Cs2KBiF6 (space group Fm-3m)
functional: GW (G₀W₀@r2SCAN)
calculated smallest valence-to-conduction band separation at the same k-point: 8.46 eV
quasi-particle pole strength at the valence band top: 0.81
spectral weight of the quasiparticle peak at the CBM: 0.87
calculated E$_g$^SOC: 7.41 eV
calculated direct gap E$_g$,dir with spin-orbit coupling included: 7.41 eV

SrRhGa$_4$Ge$_2$ (space group P4/mmm, #123)
functional: r2SCAN meta-GGA
imaginary part of the dielectric constant due to interband transitions at 0.5 eV: 63
imaginary part of the dielectric constant due to interband transitions at 0.75 eV: 41
imaginary part of the dielectric constant due to interband transitions at 1 eV: 32
imaginary part of the dielectric constant due to interband transitions at 1.25 eV: 30
imaginary part of the dielectric constant due to interband transitions at 1.5 eV: 26
imaginary part of the dielectric constant due to interband transitions at 2 eV: 22

BaPd$_2$SnSb (space group P2$_1$/m, #11)
functional: r2SCAN meta-GGA
V$_{zz}$ at the Sb nucleus: 7.01 ×10²¹ V/m²
(V$_{xx}$ − V$_{yy}$)/V$_{zz}$ at the Sb site: 0.11
magnitude of the Sb quadrupole coupling constant: 92.0 MHz
Sb NQR frequency ν$_{NQR}$ (highest line): 27.5 MHz

Cs2SrSn2Se4 (space group C2/m)
functional: HSE06 hybrid DFT
calculated energy band gap: 1.23 eV

SrNi$_2$V$_2$O$_8$ (space group I4$_1$cd, #110)
functional: r2SCAN+U
∂E$_g$/∂p: -22.2 meV/GPa
calculated V(dE_g/dV): 2.20 eV
calculated volume deformation potential of the minimum direct band gap: 2.19 eV
normalized volume derivative of the magnetic moment, (V/M)(dM/dV): 0.10
bulk modulus: 99.2 GPa

RbUOSe$_2$ (space group P2$_1$/m, #11)
functional: r2SCAN+rVV10
average electron effective mass: 23.00 m_0

Cs$_4$LiNp$_3$O$_{12}$ (space group Immm, #71)
functional: r2SCAN meta-GGA
electron density-of-states effective mass: 16 m_0
CB effective density of states at 300 K: 1.7e+21 per cm³
energy difference from the first conduction band to the next with the same spin: 0.53 eV
spin splitting between the conduction band edges: 0.01 eV
hole DOS effective mass: 14 m_0
VB effective density of states at 300 K: 1.3e+21 per cm³

Y$_3$AgIn$_2$ (space group P4/mmm, #123)
functional: r2SCAN meta-GGA
Y 4d contribution to N(E$_F$) in states per eV per Y atom: 0.85
Ag 4d contribution to N(E$_F$) in states per eV per Ag atom: 0.083
In 5s contribution to N(E$_F$) in states per eV per In atom: 0.041
In 5p contribution to N(E$_F$) in states per eV per In atom: 0.26

LaAgZn (space group C2/m)
functional: r2SCAN meta-GGA
width of the energy range where the principal components of Re ε differ in sign: 0.00 eV
interband ε$_2$ averaged over 800–2500 nm: 47

Ba3NdRu2O9 (space group P6_3/m)
functional: r2SCAN meta-GGA
bulk modulus K: 123 GPa

Cs$_2$BaPb$_2$Se$_4$ (space group C2/m, #12)
functional: HSE06 hybrid DFT
calculated smallest valence-to-conduction band separation at the same k-point: 1.67 eV
calculated E$_g$^SOC: 1.48 eV
calculated direct gap E$_g$,dir with spin-orbit coupling included: 1.51 eV

NaAgInF6 (space group P42nm)
functional: r2SCAN meta-GGA
V$_{zz}$ at the Na nucleus: -1.13 ×10²¹ V/m²
(V$_{xx}$ − V$_{yy}$)/V$_{zz}$ at the Na site: 0.56
magnitude of the Na quadrupole coupling constant: 2.84 MHz
Na NQR frequency ν$_{NQR}$ (highest line): 1.49 MHz
V$_{zz}$ at the Ag nucleus: 27.9 ×10²¹ V/m²
(V$_{xx}$ − V$_{yy}$)/V$_{zz}$ at the Ag site: 0.21

MgMnF$_4$ (space group Cmmm, #65)
functional: r2SCAN+U
Weiss temperature θ$_W$: 3.2 K

ZnMnTe$_2$ (space group P$\bar{4}$m2, #115)
functional: r2SCAN+rVV10
rigidity modulus: 17.1 GPa
Young modulus: 45.6 GPa
negative ratio of transverse to axial strain: 0.34
ρ: 5.30 g/cc
bulk modulus: 46.5 GPa
universal anisotropy index (5G_V/G$_R$ + K$_V$/K$_R$ − 6): 0.63

Sr$_2$Rh$_4$ZnSn$_3$ (space group P$\bar{4}$m2, #115)
functional: r2SCAN meta-GGA
bulk modulus K: 100 GPa

Ti$_3$Pd$_2$Si$_3$ (space group Cmcm, #63)
functional: r2SCAN meta-GGA
imaginary part of the dielectric constant due to interband transitions at 3 eV: 13
imaginary part of the dielectric constant due to interband transitions at 5 eV: 10

BaIrInGe (space group P4/nmm, #129)
functional: r2SCAN meta-GGA
magnitude of the In quadrupole coupling constant: 24.5 MHz
In NQR frequency ν$_{NQR}$ (highest line): 4.08 MHz
V$_{zz}$ at the Ge nucleus: -2.18 ×10²¹ V/m²
(V$_{xx}$ − V$_{yy}$)/V$_{zz}$ at the Ge site: 0.00
magnitude of the Ge quadrupole coupling constant: 10.3 MHz
Ge NQR frequency ν$_{NQR}$ (highest line): 1.72 MHz

Ta$_5$VIr$_2$ (space group P$\bar{4}$m2, #115)
functional: r2SCAN meta-GGA
CIELAB lightness L*: 84
a*: -1
CIELAB b*: 0.00
chroma C*: 1

TlBaCeBr$_6$ (space group P$\bar{3}$1c, #163)
functional: HSE06 hybrid DFT
size of the largest magnetic moment inside any cerium atomic sphere: 0.99 μ_B

Ba2Ni5Si4 (space group C2/m)
functional: r2SCAN meta-GGA
bulk modulus K: 73 GPa

CuSe$_3$I (space group R$\bar{3}$m, #166)
functional: r2SCAN+rVV10
mean Bader basin volume V$_{Bader}$ of Cu: 15.0 Å^3
mean Bader basin volume V$_{Bader}$ of Se: 26.8 Å^3
mean Bader basin volume V$_{Bader}$ of I: 39.4 Å^3

BiZnInF$_6$ (space group P312, #149)
functional: r2SCAN meta-GGA
magnitude of the Zn quadrupole coupling constant: 2.34 MHz
Zn NQR frequency ν$_{NQR}$ (highest line): 0.701 MHz
V$_{zz}$ at the In nucleus: -0.72 ×10²¹ V/m²
(V$_{xx}$ − V$_{yy}$)/V$_{zz}$ at the In site: 0.00
magnitude of the In quadrupole coupling constant: 13.5 MHz
In NQR frequency ν$_{NQR}$ (highest line): 2.25 MHz

Tl$_2$VCl$_5$ (space group P4/mmm, #123)
functional: r2SCAN+U+rVV10
abs(m$_{spin}$) on V (SOC): 1.74 μ_B

ZnTaO$_3$F (space group P$\bar{1}$, #2)
functional: r2SCAN meta-GGA
effective hole mass 16° away from the [1$\bar{1}$1] direction: 2.4 m_0
effective hole mass 18° away from the [110] direction: 2.8 m_0
effective hole mass 14° away from the [1$\bar{1}$$\bar{1}$] direction: 5.0 m_0